Within PBEsol on rescaled r2SCAN geometries, an extra C atom in amorphous Ru72B28 (in one cell, at the most stable site, with nearby atoms Ru 1.97, Ru 2.00, Ru 2.03, Ru 2.03, Ru 2.11 Å away, without zero-point energy) (remark: not checked against measurements; a most stable site has a host atom moved to another place, and a lower one may have been missed; a learned potential made the glass) is found to have an E$_{sol}$ per atom at the most stable site, diamond reference of 0.43 eV.